Calculated properties

Within DFT (r2SCAN), orthorhombic NaZr2NbN4 in #65 is found to have an E_f of -1.49 eV atom⁻¹. Within DFT (r2SCAN), rhombohedral LiMoO3 in #161 is found to have an E_f of -2.19 eV atom⁻¹.